Calculations on ScRhAs (P6̄2m) with DFT-PBEsol yield a theoretical band gap of 0.00 eV.
Calculations on Ca2Cu3InSn4 (P-4m2) with DFT-PBEsol yield a theoretical band gap of 0.00 eV.
With hybrid DFT (HSE06), we obtain for ZrCd (P4/nmm) a theoretical band gap of 0.00 eV.
Calculations on LaRhSb2 (P4/nmm) with rev-vdW-DF2 yield a theoretical band gap of 0.00 eV.
Calculations on the Y₃Ag₂Al(101̄0) surface (P3̄m1) (17.5 Å thick film) with hybrid DFT (HSE06) yield a theoretical band gap of 0.00 eV.
With DFT-PBEsol, we obtain for the InAlTe₃(010) surface (Cc) (19.3 Å thick film) a theoretical band gap of 0.77 eV.
Calculations on the AgCu₂Al₄(100) surface (I4mm) (5.5 Å thick film) with HSEsol yield a theoretical band gap of 0.00 eV.
With hybrid DFT (HSE06), we obtain for WNi₂Cu (P4/mmm) a theoretical band gap of 0.00 eV.
Calculations on ScNbP (Pnma) with hybrid DFT (HSE06) yield a theoretical band gap of 0.00 eV.
Calculations on Au₉Sn (C2/m) with hybrid DFT (HSE06) yield a theoretical band gap of 0.00 eV.
With hybrid DFT (HSE06), we obtain for the (100) surface of AlAsO4 (P21) (8.9 Å film) (remark: doubtful: a missing or small moment may come from starting with too little spin, or none) a theoretical band gap of 0.20 eV.
Calculations on Rb₂CdSbH (P2₁/m) with hybrid DFT (HSE06) yield a theoretical band gap of 2.04 eV.
Calculations on a (100)-oriented slab of SrAg₅In (ca. 7 Å thick) with DFT (r2SCAN) yield a theoretical band gap of 0.00 eV.
Calculations on TiSiC₂ (R3m) with DFT (r2SCAN) yield a theoretical band gap of 1.28 eV.
Calculations on the L12 Pd₃Cu(311) surface (11.5 Å thick film) with SOGGA yield a theoretical band gap of 0.00 eV.
With hybrid DFT (HSE06), we obtain for YPd₂Si (P6₃/mmc) a theoretical band gap of 0.00 eV.
Experiment gives bulk LuVO4 (I41/amd) a band gap of 3.8 eV (single crystal). Calculations on the scheelite LuVO₄(101) surface (4.5 Å thick film) with HISS yield a theoretical band gap of 5.93 eV.
Calculations on a (0001)-oriented slab of Co (ca. 15 Å thick) with DFT (r2SCAN) yield a theoretical band gap of 0.00 eV.
With PBEsol+SOC, we obtain for Pd₃Ni (I4/mmm) a theoretical band gap of 0.00 eV.
Calculations on the BaCoTaO₅(010) surface (C2/c) (9.5 Å thick film) with hybrid DFT (HSE06) yield a theoretical band gap of 2.56 eV.
With MS-B86bl, we obtain for the (100) surface of SnGe3 (P2/m) (20.5 Å film, hydrogen-capped) (remark: doubtful: a label or description may not fit the structure that was computed) a theoretical band gap of 0.00 eV.
With DFT (r2SCAN), we obtain for the (010) surface of In5P4Sb (Cm) (4.2 Å film) a theoretical band gap of 1.96 eV.
Calculations on V₁₁Ir (Immm) with DFT (r2SCAN) yield a theoretical band gap of 0.00 eV.
With optB88-vdW, we obtain for CaBiSe₂F (P4/nmm) a theoretical band gap of 0.77 eV.